Simulation summary

crystal  symmetry  case  functional  result
vanadium(III) oxyfluoride (001)  P41212  slab thickness = 4.6 Å  HSE06  mean distance to the nearest neighbour 1.865 Å; distance between the film's outermost nuclei 3.040 Å; shortest distance between two atoms 1.747 Å
Zr3S2Se3Te  Cm  two-dimensional structure, number of layers: 1  HSE06+D3  mean distance to the nearest neighbour 2.628 Å; height between the outermost atoms 3.451 Å; lattice constant a 3.775 Å; lattice constant b 19.60 Å
LuFe4Ge2  -  (100)-oriented slab, approx. thickness 10 Å, Sn instead of the outermost Ge  GGA-PBEsol  mean distance to the nearest neighbour 2.386 Å; height between the outermost atoms 10.97 Å; distance from a replaced site to the nearest atom of the rest of the film 2.539 Å
Ge3Se4 (010)  C2/m  slab thickness = 7.4 Å  r²SCAN  mean distance to the nearest neighbour 2.453 Å; distance between the film's outermost nuclei 6.706 Å; shortest distance between two atoms 2.360 Å
ZrBi (101)  P4/nmm  slab thickness = 13.4 Å  r²SCAN  mean distance to the nearest neighbour 2.928 Å; distance between the film's outermost nuclei 11.71 Å; shortest distance between two atoms 2.756 Å
Cu2InFeSe4  I-42m  (100) surface, 8.5 Å film  r²SCAN  mean distance to the nearest neighbour 2.388 Å; distance between the film's outermost nuclei 8.134 Å; shortest distance between two atoms 2.288 Å
Mg2Si  Pnma  (001) surface, 8.0 Å film  r²SCAN  mean distance to the nearest neighbour 2.664 Å; distance between the film's outermost nuclei 6.136 Å; shortest distance between two atoms 2.634 Å
ordered Mn2Ga0.5Al0.5 (100)  Cmmm  slab thickness = 3.9 Å  r²SCAN  mean distance to the nearest neighbour 2.469 Å; distance between the film's outermost nuclei 3.338 Å; shortest distance between two atoms 2.456 Å
ordered GaSe0.75S0.25  Cm  two-dimensional structure, number of layers: 1  r²SCAN+D3(BJ)  mean distance to the nearest neighbour 2.407 Å; height between the outermost atoms 4.798 Å; lattice constant a 3.709 Å; lattice constant b 6.417 Å
ordered W0.2Mo0.8SSe  Cm  two-dimensional structure, 2L  r²SCAN+D3(BJ)  mean distance to the nearest neighbour 2.439 Å; height between the outermost atoms 9.818 Å; mean spacing of the layers 6.402 Å
InBi  P4/nmm  (100) surface, 9.8 Å film  GGA-PBEsol  mean distance to the nearest neighbour 3.116 Å; distance between the film's outermost nuclei 7.210 Å; shortest distance between two atoms 3.110 Å
Ti2TaNb8 (110)  C2/m  slab thickness = 8.6 Å  r²SCAN  mean distance to the nearest neighbour 2.688 Å; distance between the film's outermost nuclei 7.784 Å; shortest distance between two atoms 2.526 Å
Ti4FeNi  P4/mmm  (110) surface, 8.4 Å film  r²SCAN  mean distance to the nearest neighbour 2.442 Å; distance between the film's outermost nuclei 6.241 Å; shortest distance between two atoms 2.409 Å
MgZn4O5  Immm  (010) surface, 8.5 Å film  HSE06  mean distance to the nearest neighbour 2.113 Å; distance between the film's outermost nuclei 6.430 Å; shortest distance between two atoms 2.061 Å
MoIr5 (010)  C2/m  slab thickness = 5.8 Å  r²SCAN  mean distance to the nearest neighbour 2.635 Å; distance between the film's outermost nuclei 3.758 Å; shortest distance between two atoms 2.599 Å
KOsOBr4  C2/m  sheet, 2 layers  r²SCAN+D3(BJ)  mean distance to the nearest neighbour 2.430 Å; height between the outermost atoms 9.867 Å; mean spacing of the layers 6.269 Å